AlP (F-43m) with O on 6.25% of the P sites (1.5×10²¹ cm⁻³) (periodic array of neutral dopants, at the undoped r2SCAN lattice, site symmetry 3m) was studied in r2SCAN (remark: not checked against measurements), where its mean O nearest-neighbour bond length equals 2.220 angstrom, its shortest distance from O to an atom in its first coordination shell equals 1.915 angstrom, its longest O nearest-neighbor bond length equals 3.136 angstrom, its displacement of the O atom from its ideal lattice site equals 0.64 angstrom, its mag. moment/dopant equals 0.98 μB and its mean NN distance d_NN of the replaced atom (undoped host) equals 2.372 angstrom. Within r2SCAN, BAs (F-43m) with O on 6.25% of the As sites (2.3×10²¹ cm⁻³) (periodic array of neutral dopants, at the undoped r2SCAN lattice, site symmetry mm2) (remark: not checked against measurements) is found to have a mean O nearest-neighbour bond length of 2.124 angstrom, a shortest distance from O to an atom in its first coordination shell of 1.446 angstrom, a longest O nearest-neighbor bond length of 2.803 angstrom, a displacement of the O atom from its ideal lattice site of 0.69 angstrom, a mag. moment/dopant of 1 μB and a mean NN distance d_NN of the replaced atom (undoped host) of 2.072 angstrom.